P42/nmc-phase ZrO$_{2}$ whose cation sites are 12.5% Fe and whose O sites are 3.12% vacant, the vacancies compensating the dopant (stress-free, one quasi-random Zr28Fe4O62 cell) was studied in r2SCAN+rVV10 (remark: the tetragonal cell is distorted, and is tetragonal only on average), where its effective coordination number of Fe equals 4.4, its mean bond length of Fe equals 1.947 Å, its effective coordination number of Zr equals 6.7, its mean bond length of Zr equals 2.146 Å, its effective coordination number of O equals 3.3 and its mean bond length of O equals 2.121 Å.
Within r2SCAN+rVV10, Fe:Hf$_{0.5}$Zr$_{0.5}$O$_{2}$ in the antipolar Pbca phase, 18.8 cation% Fe, with compensating V_O on 4.69% of O sites (stress-free, one quasi-random Hf13Zr13Fe6O61 cell) is found to have an effective coordination number of Fe of 5.1, a mean bond length of Fe of 2.004 Å, an effective coordination number of Hf of 6.6, a mean bond length of Hf of 2.126 Å, an effective coordination number of Zr of 6.6 and a mean bond length of Zr of 2.134 Å.
P42/nmc-phase ZrO$_{2}$ whose cation sites are 18.8% Fe and whose O sites are 4.69% vacant, the vacancies compensating the dopant (stress-free, one quasi-random Zr26Fe6O61 cell) was studied in r2SCAN+rVV10 (remark: the tetragonal cell is distorted, and is tetragonal only on average; an electronic state is unsure), where its effective coordination number of Fe equals 4.6, its mean bond length of Fe equals 1.969 Å, its effective coordination number of Zr equals 6.6, its mean bond length of Zr equals 2.144 Å, its effective coordination number of O equals 3.3 and its mean bond length of O equals 2.112 Å.